Computed values

Within G0W0@ωB97X-D3(BJ)//ωB97X-D3(BJ), gaseous La(tBu)Cl2 (name: (tert-butyl)dichlorolanthanum) (remark: not checked against measurements) is found to have an electron binding energy of occupied level 1, numbered downward from the highest with degenerate levels taken together of 7.9 eV, an electron binding energy of occupied level 2, numbered downward from the highest with degenerate levels taken together of 10.8 eV, an electron binding energy of occupied level 3, numbered downward from the highest with degenerate levels taken together of 11.0 eV, an electron binding energy of occupied level 4, numbered downward from the highest with degenerate levels taken together of 11.2 eV, an electron binding energy of occupied level 5, numbered downward from the highest with degenerate levels taken together of 11.6 eV and an electron binding energy of occupied level 6, numbered downward from the highest with degenerate levels taken together of 12.3 eV.

The ligand transfer F* + Ga(NMe2)3 → NMe2* + GaF(NMe2)2, which hands NMe2 to the added Al atom (originally bonded to 5 F) on α-AlF3(01-12) with one added AlF3 unit (1.92 nm² cell) was studied in r²SCAN+rVV10 (remark: not checked against measurements), where its reactant adsorption energy before reaction (negative means binding) equals -2.31 eV, its reaction energy from the separated reactants to the adsorbed products, before desorption equals -2.28 eV and its ΔE<sub>r</sub> between separated reactants and separated products, surface in its lowest-lying structure found equals -0.37 eV.

a free-standing (001) film of 6 cation layers cut from monoclinic (P21/c) ZrO2 (2×1 cell, bare, doped with 1 La for Zr and 1 F for O per 54 Å² cell, dopants in the outermost cation layer) was studied in r²SCAN+rVV10 (remark: not checked against measurements; the k-mesh can miss a band edge), where its depth of the valence band maximum below the vacuum level of the face near the dopants equals 6.64 eV, its ionisation energy of the far face equals 8.10 eV, its electron affinity χ on the dopant side equals 2.35 eV, its electron affinity χ on the far side of the film equals 3.81 eV and its computed E<sub>gap</sub> (counting any surface states) equals 4.3 eV.

the gas-phase reaction between Sn(CH<sub>3</sub>)<sub>4</sub> and NH<sub>2</sub> yielding Sn(CH<sub>2</sub>)(CH<sub>3</sub>)<sub>3</sub> and NH<sub>3</sub> by abstraction was studied in transition-state theory with Eckart tunneling on CCSD(T)//ωB97X-D3(BJ) (remark: this method's rates of abstraction were about tenfold off measurements; its basis overbinds saddles with such heavy atoms, so the barrier is probably too low), where its log10 of the high-pressure-limit rate constant (cm³ molecule⁻¹ s⁻¹) at 100 °C equals -16.6, its log10 of the high-pressure-limit rate constant (cm³ molecule⁻¹ s⁻¹) at 200 °C equals -15.9, its log10 of the high-pressure-limit rate constant (cm³ molecule⁻¹ s⁻¹) at 300 °C equals -15.3 and its log10 of the high-pressure-limit rate constant (cm³ molecule⁻¹ s⁻¹) at 400 °C equals -14.8.

Within r²SCAN+rVV10, the reaction Si-CH3 + HBr → Si-Br + CH4 of one molecule with one Si-CH3 bond in porous organosilica glass (SiCOH) with Me/Si = 2/3 (simulation cell: Si<sub>27</sub>C<sub>18</sub>O<sub>45</sub>H<sub>54</sub>) (at one 1.84 Å bond picked for a low product, with the attacked Si bonded to 3 O and 1 C, and the leaving C to 3 H and 1 Si at angles of 110°, 111° and 111° to the bond, with the molecule beside it, before it reacts) (remark: the glass is a bond-switching model) is found to have a q<sub>Bader</sub>(attacked Si) of 3.16 e, an atoms-in-molecules (AIM) net charge of the leaving carbon of -0.76 e, a QTAIM charge of the molecule's Br atom of -0.12 e and an atoms-in-molecules (AIM) net charge of the transferred hydrogen of 0.12 e.

Ga on Mg's site in MgO [Fm-3m] (net spin 1 μB at charge 0 and 0 μB at charge -1) was studied in HISS (remark: one charge is never the lowest (negative U); such values missed their lab check), where its vertical optical transition energy for electron ionization at q = -1 equals 3.21 eV, its photon energy of vertical emission on hole capture at charge -1, if radiative equals 4.60 eV and its vertical photoionisation energy for hole release from charge state 0 equals 7.76 eV.

Within HSE06 on r²SCAN geometries, an O atom (neighbours Ga at 1.83 Å (which has 3 O), Ga at 1.84 Å (4 O), Zn at 2.03 Å (4 O); 3.08 Å from the defect) at an O vacancy holding one H (charge 0; as H on metal; the missing O was bonded to 1 In, 1 Ga and 1 Zn; nearest metals In at 1.5 Å, Ga at 1.8 Å, Zn at 2.2 Å, Zn at 3.4 Å and Zn at 3.5 Å) in InGaZnO<sub>4</sub> in a low-density amorphous state at 5.24 g/cm³ (remark: a learned potential made the glass; this form is never the stable one in HSE06) is found to have a local s spin magnetization inside the PAW sphere of 0.009 electrons and a p-projected spin density integrated over the atomic PAW sphere of 0.050 electrons.

Within PBE0-D3(BJ)//ωB97X-D3(BJ), the gas-phase abstraction SnCl2 + SiCl3 → SnCl + SiCl4 is found to have an enthalpy of reaction at 298 K of -49.0 kJ/mol.

Within PBEsol on HSE06 geometries, a La<sub>Hf</sub>-Ga<sub>Hf</sub> pair in HZO [Pc, No. 7] (polar orthorhombic phase, Hf and Zr in alternate (001) planes, charge -1, spin 1/2, about C1 symmetry, nucleus: O with 1 O at 2.09 Å, 1 Hf at 2.13 Å and 2 Zr at 2.15 to 2.24 Å, with the most spin) (remark: this charge is never the stable one) is found to have an isotropic hyperfine interaction with the oxygen-17 nucleus of -56.7 MHz, a ¹⁷O anisotropic hfi parameter (A∥ − a)/2 of -70.9 MHz, a ¹⁷O quadrupolar coupling constant C<sub>Q</sub> of -6.93 MHz and a spin density integrated over the atom's Voronoi cell of 0.454 electrons.

An O<sub>N</sub>-Al<sub>Si</sub> pair in sinoite (disilicon dinitride oxide) (charge 0) was studied in r2SCAN (remark: such values missed their lab check), where its ΔE<sub>B</sub>(N 1s) w.r.t. perfect bulk (initial-state approx., 1 atom, 2.8 Å from defect center) equals 0.26 eV, its ΔE<sub>B</sub>(N 1s) w.r.t. perfect bulk (initial-state approx., 1 atom, 3.0 Å from defect center) equals 0.26 eV, its ΔE<sub>B</sub>(O 1s) w.r.t. perfect bulk (initial-state approx., 1 atom, 3.1 Å from defect center) equals 0.37 eV, its ΔE<sub>B</sub>(Si 2p) w.r.t. perfect bulk (initial-state approx., 1 atom, 3.2 Å from defect center) equals -0.21 eV, its ΔE<sub>B</sub>(Si 2p) w.r.t. perfect bulk (initial-state approx., 1 atom, 3.5 Å from defect center) equals -0.44 eV and its ΔE<sub>B</sub>(N 1s) relative to the perfect crystal (initial state, mean of 2 atoms 3.6 Å from the defect centre) equals 0.29 eV.

Within HSE06 on r²SCAN geometries, an O atom (bonded to 1 Ga and 2 Zn at 1.84 to 1.93 Å) in amorphous gallium zinc oxide with an atomic Ga:Zn ratio of 1:5 (defect-free, quenched sample 4) (remark: such values missed their lab check; a learned potential made the glass; the sign means little, as η is near 1) is found to have a C_Q (e²qQ/h) of ¹⁷O of 2.57 MHz.

The recoil ejection of H from the surface of Si(110) with one H on every top Si atom and 4.8 per nm² of further H added (kick along the outward normal to the H atom, which has 1 H-Si bond to the surface and is outermost, 1.25 nm² cell at 0 K, one trajectory after a recoil of 4.049 eV) was studied in r²SCAN molecular dynamics, where its ΔE<sub>pot</sub>(t = 2.03 fs) equals 1.12 eV, its ΔE<sub>pot</sub>(t = 4.65 fs) equals 2.59 eV, its ΔE<sub>pot</sub>(t = 8.5 fs) equals 3.33 eV and its ΔE<sub>pot</sub>(t = 13.92 fs) equals 3.62 eV.

Within r²SCAN on HSE06 geometries, the Mn<sub>Ti</sub> defect in rutile titanium dioxide [P4<sub>2</sub>/mnm, No. 136] (charge 0, spin 3/2, about D2h symmetry, nucleus: Ti with 6 O at 1.92 to 2.00 Å, 3.56 Å from the atom with the most spin, mean of 4 alike) is found to have a spin density integrated over the atom's Voronoi cell of 0.007 electrons.

The Ti<sub>Zr</sub> defect in monoclinic zirconia (net spin 2 μB at charge +2 and 1 μB at charge +1) was studied in HSE06 (remark: the same atoms are lower as another defect; from an extrapolated curve; such barriers missed their lab check, and real ones can be far lower), where its classical electron capture barrier at charge +2 from the configuration coordinate diagram equals 2.46 eV.

the dissociation of adsorbed HI into adsorbed H and I on Mo(110) with 3.6 preadsorbed PF<sub>3</sub> per nm² (1.12 nm² cell) was studied in r²SCAN+rVV10//rev-vdW-DF2 (remark: the same calculation in rev-vdW-DF2 missed its lab check on clean surfaces' barriers; any barrier to entering the layer is left out; the saddle is mainly another motion than the bond's breaking), where its energy of the activated complex relative to the reactant in the gas phase equals -0.98 eV.

a single cobalt adatom on the (111) surface of copper with quarter-monolayer nitrogen coverage was studied in PBEsol (remark: not checked against measurements; a lower route may have been missed; the adatom is metastable, as it's lower once it enters or rearranges the surface; it may sink or react before it hops; functionals disagree on its spin; the added element's arrangement is assumed), where its E<sub>a</sub> for hopping along the fast-diffusion direction equals 0.966 eV.